Q: What does HSE06 give for the barium lanthanum telluride BaLaTe2 (#123) (remark: doubtful: it includes the strain energy of another functional's geometry)?
A: The enthalpy of formation is -1.85 eV per atom.

Q: What does optB88-vdW give for the sodium tantalum selenide NaTaSe2 (#187)?
A: The enthalpy of formation is -0.97 eV per atom.

Q: What does HSE06 give for ScAl2CNO (#166)?
A: The enthalpy of formation is -1.74 eV per atom.

Task: estimate the PBEsol result for B7N5P2 (#119).
Answer: enthalpy of formation -0.70 eV per atom

Task: estimate the r2SCAN+rVV10 result for aluminum vanadate (#12).
Answer: enthalpy of formation -2.89 eV per atom

Task: estimate the N12 result for the barium silver selenide Ba2Ag2Se3 (#12).
Answer: enthalpy of formation -1.10 eV per atom

Q: What does r2SCAN+SOC give for the lanthanum zinc mercury silicide La2ZnHg5Si2 (#38)?
A: The enthalpy of formation is -0.41 eV per atom.

Q: What does r2SCAN+SOC give for intermetallic Ta3Nb2Mo (#65)?
A: The enthalpy of formation is -0.07 eV per atom.

Q: What does r2SCAN give for GaIn2BP4 (Amm2)?
A: The enthalpy of formation is -0.18 eV per atom.

Q: What does SCAN+rVV10 give for the zirconium cobalt germanide Zr3Co4Ge4 (#71) (remark: doubtful: it includes the strain energy of another functional's geometry)?
A: The enthalpy of formation is -0.70 eV per atom.

Q: What does HSE06 give for InGa3NP2As (#25)?
A: The enthalpy of formation is -0.33 eV per atom.

Task: estimate the SevenNet-0 (machine-learned potential) result for the barium calcium titanium selenide BaCaTiSe4 (#125).
Answer: enthalpy of formation -1.59 eV per atom

Q: What does optB88-vdW give for Hf2TaCu (P4/mmm) (remark: doubtful: it includes the strain energy of another functional's geometry)?
A: The enthalpy of formation is -0.03 eV per atom.

Task: estimate the PBEsol result for the zirconium niobium titanium germanide ZrNb3Ti4Ge4 (#38).
Answer: enthalpy of formation -0.64 eV per atom

Task: estimate the PBEsol result for Sr2ScSbO6 (#12).
Answer: enthalpy of formation -2.78 eV per atom

Q: What does PBEsol give for the hafnium platinum silicide HfPt2Si2 (#139)?
A: The enthalpy of formation is -0.78 eV per atom.

Task: estimate the optB86b-vdW result for YNbO4 (P2/c).
Answer: enthalpy of formation -3.35 eV per atom

Q: What does PBEsol give for the barium gallium silicide BaGaSi (#187)?
A: The enthalpy of formation is -0.51 eV per atom.

Q: What does PBEsol give for the indium aluminum phosphide InAlP2 (#59)?
A: The enthalpy of formation is -0.18 eV per atom.

Task: estimate the r2SCAN+D3(BJ) result for the magnesium palladium oxide Mg2PdO4 (#65).
Answer: enthalpy of formation -1.98 eV per atom

Task: estimate the RPA@r2SCAN result for MoSi (Pm-3m).
Answer: enthalpy of formation -0.04 eV per atom

Task: estimate the r2SCAN result for CuAu-ordered copper indium telluride.
Answer: enthalpy of formation -0.37 eV per atom
Measurements on CuInTe2 (I-42d) find a formation enthalpy of -107.1 kJ/mol.

Task: estimate the PBEsol result for BaZnOTe (#156).
Answer: enthalpy of formation -1.64 eV per atom

Q: What does PBEsol give for Ag2AsPN4 (#82)?
A: The enthalpy of formation is 0.19 eV per atom.

Task: estimate the TM result for Ti3In5 (Pmmm).
Answer: enthalpy of formation -0.20 eV per atom

Task: estimate the HSE06 result for Pb2OSe (#122).
Answer: enthalpy of formation -0.55 eV per atom

Q: What does HSE06 give for intermetallic TaNbMo3 (#107)?
A: The enthalpy of formation is -0.18 eV per atom.

Q: What does r2SCAN give for Ru2RhAl3 (P4/mmm)?
A: The enthalpy of formation is -0.89 eV per atom.

Task: estimate the PBEsol result for Cd4Zn2SSe5 (#156).
Answer: enthalpy of formation -0.60 eV per atom

Task: estimate the HSE06+D3(BJ) result for TeAsBr (P3m1).
Answer: enthalpy of formation -0.31 eV per atom

Q: What does r2SCAN+SOC give for MoVRuC (P-3m1)?
A: The enthalpy of formation is -0.22 eV per atom.

Task: estimate the PBEsol result for the beryllium mercury zinc telluride BeHg2ZnTe4 (#25).
Answer: enthalpy of formation -0.23 eV per atom